Calculated properties

RbScO2 in I-42d by HSE06 → net spin moment 0.00 μB per atom
rhombohedral Pb8NaCs3O18 in No. 166 by r2SCAN+rVV10 → net spin moment 0.00 μB per atom